Simulation summary

At the PW6B95-D3(BJ)//ωB97X-D3(BJ) level, the reactant complex of the gas-phase reaction MoO2Br2 + Si(NH2)4 → MoO2(NHSi(NH2)3)Br + HBr (singlet; second reactant: a molecular model of an amino group; surface modeled: silicon nitride) (remark: not checked against measurements) shows a H(298 K) − ΣH(free reactants, 298 K) of -106.6 kJ mol⁻¹.
According to hybrid DFT (HSE06), N on O's site with added F near the interface of amorphous SiO2 on amorphous InGaZnO4 (model 2) (3.5 Å into the amorphous InGaZnO4 from interface 1) (remark: one site in one model; includes a wider rearrangement of the stack; not checked against measurements) has a F binding energy at fixed charge state q = +1 (free-atom reference, positive = bound) of 4.80 eV, a F binding energy at fixed charge state q = 0 (free-atom reference, positive = bound) of 3.64 eV, a F binding energy at fixed charge state q = -1 (free-atom reference, positive = bound) of 2.06 eV and a binding energy of F relative to a free F atom (positive if bound), Fermi level at the CBM of amorphous InGaZnO$_{4}$ of 3.31 eV.
At the RPBE//r2SCAN+rVV10 level, the reaction O-Hf(C5H5)(NMe2)2* + HCOOH → O-Hf(C5H5)(NMe2)(O2CH)* + HNMe2 (co-reactant's ligand exchange; following O-H* + HfCp(NMe2)3 → O-Hf(C5H5)(NMe2)2* + HNMe2; the grafted Hf is bonded to one O of the surface) on alpha-cristobalite SiO$_{2}$ (101) surface, single silanol coverage 4.9 /nm² (1.63 nm² surface cell) (remark: r2SCAN+rVV10 missed its lab check on barriers) shows an activation barrier from the adsorbed state of 0.26 eV, an energy of the transition state above the separated reactants of 0.31 eV, a barrier for the back reaction of the adsorbed products of 0.62 eV and an overall energy barrier including desorption (largest rise from any state to a later one) of 0.31 eV.
According to DFT (r2SCAN), oxygen vacancy (V_O) in amorphous InGaZnO$_{4}$ quenched at 270 K/ps (structure 2, 168 atoms per cell, E$_{F}$ = E$_{C}$, μ = ½E(O$_{2}$)) (remark: a learned potential made the glass; not checked against measurements; corrected for the glass's own relaxation) has a formation plus migration energy for long-range diffusion, from the lowest-energy site, charge state +2 of 3.32 eV.
According to rev-vdW-DF2, the reaction MoCp(CO)2(NO)* → MoCp(CO)(NO)* + CO* on Mo(110) precovered with 11.4 H per nm² (surface cell area 1.75 nm²) (remark: the barrier may be too high, as the path starts above the reactants' lowest state) has a Mo-C bond length in the transition state (breaking bond) of 2.40 angstrom, an imaginary frequency of the transition state (magnitude, rigid slab) of 142 cm-1, a total net Bader charge of the adsorbed species in the TS geometry of -2.56 e and a ZPE correction to the forward barrier of -0.02 eV.
According to hybrid DFT (HSE06), Pt$_\text{Si}$ in beta-silicon nitride (charge -3, spin 1/2, about C1 symmetry, nucleus: N with 2 Si at 1.66 to 1.67 Å and 1 Pt at 2.16 Å, 2.16 Å from the atom with the most spin) has an isotropic part of the nitrogen-14 hyperfine tensor of 63.3 MHz, a dipolar hyperfine coupling T of ¹⁴N (A∥ = A$_{iso}$ + 2T) of 8.63 MHz, a quadrupolar coupling constant C$_{Q}$ for nitrogen-14 of -2.50 MHz, a quadrupolar asymmetry parameter η$_{Q}$ of 0.46, a net spin within the atom's Voronoi cell of 0.180 electrons and a s-orbital spin population in the atom's PAW sphere of 0.023 electrons.
According to hybrid DFT (HSE06), Ni$_\text{Si}$ in silicon (Si) (charge -1, spin 1/2, about Cs symmetry, nucleus: Si with 4 Si at 2.36 to 2.39 Å, 3.86 Å from the atom with the most spin, mean of 2 alike) (remark: not the lowest state that a search found; the ground state is unsure) has a net spin within the atom's Voronoi cell of -0.003 electrons, a s-orbital spin population in the atom's PAW sphere of -0.001 electrons, a l = 1 component of the spin population in the atom's PAW sphere of -0.004 electrons and a d-projected spin magnetization within the atom's PAW sphere of 0.001 electrons.
According to optB88-vdW//rev-vdW-DF2, the surface reaction cyclo[C(CH$_{2}$CH$_{3}$)(O)CHCCHCH](ads) → cyclo[C(CH$_{2}$CH$_{3}$)(O)CCCHCH](ads) + H(ads) on Rh(211) (remark: the same calculation in rev-vdW-DF2 missed its lab check) has an activation energy from the adsorbed reactant of 0.61 eV.
At the HSE06 at r2SCAN's lattice level, P$_\text{C}$ in 4H-silicon carbide (4H polytype, charge +1, C3v symmetry, atom: the defect's P, with 4 Si as neighbours) shows an Einstein frequency along the stiffest axis (all other atoms fixed) of 487 cm-1.
According to r2SCAN+rVV10//rev-vdW-DF2, the reaction cyclo[CCCHCHCH]* → CCHCHCHC* on Si-terminated ZrSi2(021) (axes c < a < b) (remark: not checked against measurements) has a Δ$_{r}$E for separately adsorbed species of 0.83 eV.
According to harmonic transition-state theory on RPBE//rev-vdW-DF2, the reaction Ru(C6H6)* + O* → Ru(cyclo[CCHCHCHCHCH])* + OH* on Ru(10-15) has a common logarithm of the rate constant of the forward reaction in s⁻¹ per site, at 200 °C and unit coverages of -5.3, a common logarithm of the rate constant of the forward reaction in s⁻¹ per site, at 300 °C and unit coverages of -2.1, a common logarithm of the rate constant of the forward reaction in s⁻¹ per site, at 400 °C and unit coverages of 0.1 and a log₁₀(k_−1/s⁻¹), reverse step, per site with θ = 1 for each reacting adsorbate, T = 300 °C of 2.5.
According to DFT-PBEsol, Pd on C's site in C (Fd-3m) (charge +1, 1 unpaired electron) (remark: rough, as its spin state depends on the k-points) has a shortest Pd–C distance around Pd (×4) of 1.85 angstrom and a Pd–C stretching force constant for the 4 nearest C neighbors of 26.3 eV/Å².
According to DFT (r2SCAN), an In atom (bonded to 5 O; 2.50 Å from the defect) at an O vacancy holding one H (charge -1; as H on metal; the missing O was bonded to 3 In and 1 Ga; nearest metals Ga at 1.4 Å, In at 2.0 Å, In at 2.5 Å, In at 3.6 Å and Ga at 3.9 Å) in amorphous InGaZnO_x (In/Ga/Zn molar ratio 3/1/1) (remark: not checked against measurements; a learned potential made the glass; metals trap two of the electrons, and in HSE06 such forms are almost never as stable as charge +1; without the cell's charged background, about 0.2 eV higher per unit of positive charge; with the core hole its sign may differ) has an initial-state chemical shift of the In 1s binding energy from its mean in the defect-free film of 0.61 eV and a defect-induced initial-state shift in the In 1s binding energy of the same atom of 0.25 eV.
According to rev-vdW-DF2//r2SCAN+rVV10, AlHMe2 adsorbed on bare α-Al2O3(0001) (coverage 0.73 per nm², reacted: split into AlCH3 (on O), H (on Al) and CH3 (on Al), 1 Al-H and 1 Al-C bonds opened) (remark: not checked against measurements; counts from the monomer, though the vapour can be largely dimers) has a reaction energy for chemisorption from the gas, with reaction at the surface (negative = exothermic) of -4.12 eV.
At the DD-RSH-CAM level, Fe$_\text{i}$ in wurtzite cadmium sulfide (No. 186) (remark: a lower state may be missing; a charge may not be stable; the guest may have taken a host atom's site; this method missed its lab check on levels) shows a zero-phonon line for electron capture in charge state +3 of 2.61 eV, a reorganization energy for electron capture by the q = +3 defect of 0.62 eV, a luminescence peak if a centre of charge +3 captures an electron radiatively of 2.00 eV and a luminescence band width at 300 K for capture of an electron by the defect with charge +3 of 0.44 eV.
At the DFT (r2SCAN) level, a Zn atom (with a share of the trapped electrons; neighbours O at 2.00, 2.07 and 2.21 Å; nearest metal Zn at 2.58 Å; 1.59 Å from the defect) at an O vacancy (charge 0; the missing O was bonded to 1 Ga and 3 Zn; nearest metals Zn at 1.4 Å, Zn at 1.6 Å, Zn at 2.0 Å, Ga at 2.5 Å and Zn at 2.9 Å) in amorphous InGaZnO_x (In/Ga/Zn molar ratio 1/3/6) (remark: not checked against measurements; a learned potential made the glass; with the core hole its sign may differ) shows an initial-state chemical shift of the Zn 1s binding energy from its mean in the defect-free film of 0.74 eV and a defect-induced initial-state shift in the Zn 1s binding energy of the same atom of 0.60 eV.
According to DD-RSH-CAM, Cd$_\text{Al}$ in aluminum nitride (AlN) (remark: this method missed its lab check) has an E(+1/0) - E$_{VBM}$ of 0.95 eV, an E$_{CBM}$ - E(+1/0) of 5.45 eV, an E(0/−1) - E$_{VBM}$ of 1.59 eV and an E$_{CBM}$ - E(0/−1) of 4.81 eV.
At the transition-state theory on optB88-vdW//r2SCAN+rVV10 level, the reaction aniline → C6H6N* + H* (by C-H scission, on the surface's metal atoms) on W(110) with a (2×1) overlayer of 0.5 ML O in threefold hollow sites (10 Pa gas pressure, 1.13 nm² cell) (remark: r2SCAN+rVV10 missed its lab check on sticking probabilities) shows an activation energy for reaction out of the adsorbed state from the Arrhenius equation at 250 °C of 1.01 eV, a log10[k(250 °C)/s⁻¹] for the adsorbed precursor state reacting of 2.9, a log10 of the backward rate constant (s⁻¹) at 250 °C of 9.0 and a base-10 logarithm of the reactive sticking coefficient, 250 °C of -3.7.
At the rev-vdW-DF2 with HSE06 band edges level, interstitial B in diamond-cubic Ge (Fd-3m) (with the pure elements as reservoirs) (remark: an unsure finite-size correction; a lower state may be missing; the guest may have taken a host atom's site; not checked against measurements) shows an energy of defect formation with the Fermi level at the gap centre of 3.45 eV and a most stable charge state with the Fermi level at midgap of 1 e.
At the PBE0-D3(BJ)//ωB97X-D3(BJ) level, the gas-phase dissociative ionization e⁻ + BMe2(NCO) → BMe(NCO) + CH3⁺ + 2 e⁻ (remark: not checked against measurements) shows a thermodynamic threshold energy at 0 K of 14.23 eV.
At the transition-state theory on HSE06-D3(BJ)//r2SCAN+rVV10 level, tetrakis(tert-butoxo)hafnium adsorbed on a full inhibitor layer of butanethiol (bound by BuSH + OH* → C4H9S* + H2O; 3.3 per nm²), less one molecule per cell, on a-HfO$_{2}$ with a surface OH coverage of 6.7 per nm² (1.19 nm² supercell) (remark: not checked against measurements; crowded by its periodic images; one patch of a glass that a learned potential made; with estimated vibrations) shows a k$_{B}$ T² d ln k$_{des}$/dT for molecular desorption at 250 °C of 0.96 eV, a lg(k$_{des}$/s⁻¹), molecular desorption, T = 150 °C of 9.3, a lg(k$_{des}$/s⁻¹), molecular desorption, T = 250 °C of 11.6 and a lg(k$_{des}$/s⁻¹), molecular desorption, T = 350 °C of 13.0.
According to detailed balance with unit sticking on r2SCAN+rVV10//rev-vdW-DF2, N(CH3)3 adsorbed on Co(0001) (remark: the same calculation in rev-vdW-DF2 missed its lab check on binding energies) has a lg(k$_{des}$/s⁻¹) at T = 200 °C of 4.7, a lg(k$_{des}$/s⁻¹) at T = 300 °C of 6.8 and a lg(k$_{des}$/s⁻¹) at T = 400 °C of 8.2.
At the DFT (LDA) level, In-doped polar orthorhombic ZrO$_{2}$ (Pca2₁) with In on 12.5% of cation sites and charge-compensating vacancies on 3.12% of O sites (stress-free, Zr$_{28}$In$_{4}$O$_{62}$ SQS supercell, one configuration) (remark: not checked against measurements) shows an average high-frequency dielectric constant ε$_{∞}$ of 5.37.